Calculated properties

According to r²SCAN ΔSCF, the metal atom (of those within 4 Å) whose 1s level changes most at interstitial H (charge +1) in amorphous 1:1:2 indium-gallium-zinc oxide (remark: not checked against measurements; a learned potential made the glass; without the cell's charged background, about 0.2 eV higher per unit of positive charge; some sites include a lasting rearrangement of the glass) has a core-level Zn 2p binding-energy shift (relative to its element's mean in the defect-free film, mean over 17 sites where that is Zn) of 0.21 eV, a core-level Zn 2p binding-energy shift (relative to its element's mean in the defect-free film, lowest of 17 sites where that is Zn) of -0.28 eV and a core-level Zn 2p binding-energy shift (relative to its element's mean in the defect-free film, highest of 17 sites where that is Zn) of 0.59 eV.
At the G0W0@ωB97X-D3(BJ)//ωB97X-D3(BJ) level, gaseous NbF5(py) (name: pentafluoro(pyridine)niobium) (remark: not checked against measurements) shows a binding energy of occupied level 19 (counted from the highest, with levels of like energy grouped) of 25.4 eV, a binding energy of occupied level 20 (counted from the highest, with levels of like energy grouped) of 26.3 eV, a binding energy of occupied level 21 (counted from the highest, with levels of like energy grouped) of 30.4 eV, a binding energy of occupied level 22 (counted from the highest, with levels of like energy grouped) of 35.0 eV and a binding energy of occupied level 23 (counted from the highest, with levels of like energy grouped) of 35.9 eV.
At the HISS level, a P substitutional on Se (PSe) in zincblende ZnSe (F-43m) (spin state with total moment 0 μB for defect charge +1 and 1 μB for defect charge 0) (remark: from an extrapolated curve; such values missed their lab check) shows a relaxation energy (charge +1, from the geometry of charge 0) of 0.88 eV.
At the transition-state theory on rev-vdW-DF2//r²SCAN+rVV10 level, the etch step (*Ge)(*Si)(*SiH)GeF + HF(g) → (*Ge)(*Si)GeF2 + *SiH2 (HF breaking the Ge-Si dimer bond) on Si<sub>0.5</sub>Ge<sub>0.5</sub>(100)(2×1) with two H per dimer (one on each atom) (at the Ge initially bonded to F (1.77 Å), Si (2.40 Å), Si (2.46 Å) and Ge (2.44 Å), breaking its 2.46 Å bond, 1.22 nm² cell) (remark: r2SCAN+rVV10 missed its lab check on barriers; one random arrangement of the alloy) shows a log10 of the rate of crossing the barrier in s⁻¹ (from the gas at 1 Torr, per free site, 25 °C) of -12.8, a log10 of the rate of crossing the barrier in s⁻¹ (from the gas at 1 Torr, per free site, 250 °C) of -5.9, a log10 of the rate of crossing the barrier in s⁻¹ (from the gas at 1 Torr, per free site, 600 °C) of -2.2, a log10 of the rate constant of crossing the barrier in s⁻¹ (from the adsorbed state, 25 °C) of -11.2, a log10 of the rate constant of crossing the barrier in s⁻¹ (from the adsorbed state, 250 °C) of -0.9 and a log10 of the rate constant of crossing the barrier in s⁻¹ (from the adsorbed state, 600 °C) of 4.5.
At the r²SCAN with a full core hole level, an O atom (of a hydroxyl; neighbours Zn at 1.99 Å (which has 4 O), In at 2.15 Å (5 O), Zn at 2.32 Å (5 O); H at 0.987 Å; 0.99 Å from the defect) at interstitial H (charge +1; as a hydroxyl; nearest metals Zn at 2.3 Å, Zn at 2.4 Å, In at 2.7 Å, Zn at 2.9 Å and In at 2.9 Å) in amorphous InZnO_x (In/Zn = 2/1) (convolved with a 1 eV broadening function, energies calibrated on the observed peak of ZnO) (remark: not checked against measurements; a learned potential made the glass) shows a peak cross-section of the O K-edge absorption (1st of 2 peaks) of 1.20 Mb and a peak cross-section of the O K-edge absorption (2nd of 2 peaks) of 0.98 Mb.
According to r²SCAN+rVV10//rev-vdW-DF2, CHCHCHCHC on Al/Ru-terminated RuAl(110) (remark: the same calculation in rev-vdW-DF2 missed its lab check; the slab's lower magnetic state isn't used) has a formation energy (against CH4(g) and H2(g)) of 5.13 eV.
At the rev-vdW-DF2 level, an ordered monolayer of the sulfonic acid C18H38O3S (R-SO3H → RSO3* + H*, R = octadecyl, H* on a surface anion) on bare tetragonal SrTiO3(001), SrO-ended (4.95 × 10¹⁴ molecules/cm², 3 per cell) (remark: this kind of calculation missed its lab check) shows a monolayer thickness (from the uncoated surface's top atom to the molecules', not counting H) of 22.9 Å.
According to r²SCAN+rVV10, 5-atom Re cluster on the Ta(110) surface (adsorption only, no surface reaction) (remark: this method missed its lab check) has an energy of the heaped or upright form less the flat-lying form of 2.21 eV.
At the ωB97X-D3(BJ) level, gaseous NbH(CH3)Cp(CO)3 shows a dipole moment of 3.15 D.
At the transition-state theory on RPBE with r²SCAN+rVV10's prefactor level, an isolated Ag adatom on strained Pt(111) (in-plane ε<sub>xx</sub> = ε<sub>yy</sub> = −3%) (remark: not checked against measurements; only a scale, as the barrier is under 3 kT) shows a rate per path of hopping in the easiest direction (100 °C) of 1.2e+11 s⁻¹, a rate per path of hopping in the easiest direction (250 °C) of 2.5e+11 s⁻¹ and a rate per path of hopping in the easiest direction (400 °C) of 3.6e+11 s⁻¹.
At the r²SCAN ΔSCF level, an O atom (neighbours Ga at 1.85 Å (which has 4 O), Zn at 1.91 Å (5 O), Zn at 1.96 Å (4 O); 2.95 Å from the defect) at interstitial H (charge -1; as H on metal; nearest metals Ga at 1.7 Å, Zn at 1.8 Å, Ga at 2.2 Å, Zn at 3.0 Å and Ga at 3.1 Å) in amorphous Ga-Zn oxide (Ga:Zn = 2:1) (remark: not checked against measurements; a learned potential made the glass; usually not the lowest form at this charge; without the cell's charged background, about 0.2 eV higher per unit of positive charge) shows a core-level O 1s binding-energy shift (relative to its element's mean in the defect-free film) of -0.73 eV.
At the DFT-r2SCAN level, calcium and titanium co-doped AlN, hexagonal BN-like polymorph with planarity enforced, 8.33% and 8.33% of cation sites respectively (on a wurtzite-phase (0001) template at +2% epitaxial strain, single quasirandom Al<sub>40</sub>Ca<sub>4</sub>Ti<sub>4</sub>N<sub>48</sub> supercell) (remark: the same calculation in HSE06 missed its lab check) shows a computed band gap (counting any defect levels) of 1.3 eV.
According to r²SCAN+rVV10, the etch step (*N)2(*NH)Si(NH2) + HI(g) → (*N)2(*NH)SiI + NH3(g) (HI replacing NH2) on β-Si<sub>3</sub>N<sub>4</sub>(0001) terminated with 6.0 NH<sub>2</sub>/nm² and 6.0 NH/nm² (in-plane supercell area: 1.50 nm2) (remark: not checked against measurements; a proton is already shared or passed in the adsorbed state) has an adsorption energy before reaction (negative if bound) of -1.26 eV.
At the r²SCAN with half a core hole level, an O atom (neighbours Ga at 1.84 Å (which has 5 O), Ga at 1.92 Å (5 O), In at 2.07 Å (5 O)) in amorphous InGaO_x (In/Ga = 1/5) (quenched structure 1, no defects, broadening of 1 eV, energy axis shifted so the ZnO peak matches experiment) (remark: such values missed their lab check; a learned potential made the glass) shows an onset of the O K-edge absorption (where the cross-section reaches 0.25 Mb) of 531.72 eV, a centroid of the O K-edge absorption (over 528 to 548 eV) of 539.36 eV, a peak energy of the O K-edge absorption (1st of 3 peaks) of 534.8 eV, a peak energy of the O K-edge absorption (2nd of 3 peaks) of 539.2 eV and a peak energy of the O K-edge absorption (3rd of 3 peaks) of 542.4 eV.
According to DFT-r2SCAN, an O atom (bonded to 2 In and 2 Zn; 3.12 Å from the defect) at an O vacancy holding one H (charge +1; as H on metal; the missing O was bonded to 3 Zn; nearest metals Zn at 1.7 Å, Zn at 1.8 Å, Zn at 2.7 Å, Zn at 2.9 Å and Zn at 3.2 Å) in amorphous InZnO_x (In/Zn = 1/2) (remark: not checked against measurements; a learned potential made the glass; without the cell's charged background, about 0.2 eV higher per unit of positive charge; with the core hole its sign may differ) has an initial-state O 1s binding-energy shift (relative to its element's mean in the defect-free film) of 0.25 eV and an initial-state O 1s binding-energy shift (relative to the same atom without the defect) of -0.07 eV.
At the DD-PBE0 on HSE06 geometries level, Mn on La's site in hexagonal La2O3 (P-3m1) (charge +2, spin 1, about C3v symmetry, nucleus: Mn with 4 O at 1.68 to 1.73 Å, part of the defect and with the most spin) (remark: not checked against measurements) shows a quadrupole coupling eQVzz/h of ⁵⁵Mn of 6.56 MHz.
At the RPBE level, a 6-atom Mg cluster on Mo(110) (lowest form found, unreacted with the surface) (remark: the same calculation in r2SCAN+rVV10 missed its lab check; a larger cell may hold a lower, longer shape) shows a binding energy per atom against isolated adatoms (positive if bound) of 0.13 eV, an energy to detach one atom as an isolated adatom of 0.21 eV, an energy per atom relative to the bulk metal of -0.49 eV, a binding energy per atom against free atoms (positive if bound) of 1.83 eV, an energy to split into adsorbed clusters of 4 and 2 atoms of 0.33 eV and an energy to split into adsorbed clusters of 3 and 3 atoms of 0.32 eV.
At the ωB97M-V//ωB97X-D3(BJ) level, the gas-phase reaction of TaBr<sub>5</sub> with (CH<sub>3</sub>)<sub>3</sub>CNH<sub>2</sub> to form Ta((CH<sub>3</sub>)<sub>3</sub>CNH)Br<sub>4</sub> by proton transfer and HBr elimination (remark: this method missed its lab check on activation energies) shows an activation enthalpy at 298 K (from separated reactants, singlet path) of 29.2 kJ/mol.
At the DFT-HSE06 level, a C dangling bond (backed by three Si) with As in place of the C near the interface of SiO2 on the polar faces of 4H-SiC (1.0 Å into the 4H-SiC from interface 2, the C face, (000-1), of 4H-SiC against SiO2) (remark: one site in one model) shows a net spin moment (charge state +1) of 1 μB, a length of the As atom's shortest bond, to Si (charge state +1) of 2.284 Å, an intrinsic atomic orbital (IAO) charge of the As atom (charge state +1) of -0.12 e and a largest Hirshfeld spin of one atom, on As (charge state +1) of 0.19 μB.
At the r²SCAN ΔSCF on r²SCAN+rVV10 geometries level, a C atom (in C5H9O2; bonded to H and 2 C) of reacted acetylacetone (enol) (turned into C5H9O2 (with H from the slab, on Si)) on α-cristobalite SiO<sub>2</sub>(101) (Si-H density 4.9 nm⁻²) (at a coverage of 0.61/nm²) (remark: its lab check passed, but had no case like this; other products may be lower) shows a core-level C 1s binding energy (from the vacuum level of the adsorbate-free surface, calibrated to one measured line) of 289.17 eV.
According to BEEF-vdW on rev-vdW-DF2 geometries, an ordered monolayer of the silanetriol C12H28O3Si (O-H* + R-Si(OH)3 → O-Si(OH)2R* + H2O, R = dodecyl) on hydroxylated monoclinic HfO<sub>2</sub> (-111) carrying terminal OH at 2.3 nm⁻² and bridging OH at 2.3 nm⁻² (2.29 × 10¹⁴ molecules/cm², 1 per cell) (remark: not checked against measurements; the silanes aren't cross-linked; protons moved, so the layer isn't quite the equation's product; includes a rearrangement of the surface) has a reaction energy per molecule (from the uncoated surface and the gas, negative if favourable) of -1.97 eV.
According to binary-encounter-Bethe (BEB) theory on G0W0 levels//ωB97X-D3(BJ), gaseous GaCl2(OiPr) (name: dichloro(isopropoxo)gallium) (remark: not checked against measurements) has a total electron-impact ionization cross section at 12 eV of 0.150 Å², a total electron-impact ionization cross section at 15 eV of 2.06 Å², a total electron-impact ionization cross section at 20 eV of 6.49 Å², a total electron-impact ionization cross section at 30 eV of 12.7 Å², a total electron-impact ionization cross section at 50 eV of 17.9 Å² and a total electron-impact ionization cross section at 70 eV of 19.1 Å².
At the harmonic transition-state theory on rev-vdW-DF2 level, Ru(acac)2(CO)<sub>2</sub>* -> Ru(acac)2(CO)* + CO* on Ru(0001), O precoverage 7.5 per nm² (1.59 nm² cell, acac: acetylacetonate) (remark: this method missed its lab check on clean surfaces' barriers; any barrier to entering the layer is left out; may be too fast, as any rise to the separated fragments isn't counted) shows a log10 of the reaction probability per collision from the gas (300 °C, if the layer doesn't block it) of 0.0.
At the r²SCAN+rVV10 level, the reaction O-H* + Ti(NMe2)4 → O-Ti(NMe2)3* + HNMe2 (first ligand exchange) on hydroxylated rutile SnO<sub>2</sub> (110) surface with terminal and bridging OH densities of 4.7 and 4.7 nm⁻² respectively (1.29 nm² simulation cell) (remark: not checked against measurements; charge probably enters the slab's conduction band, so it's sensitive to the k-mesh and method; sensitive to the slab's thickness) shows an adsorption energy before reaction (negative if bound) of -0.90 eV.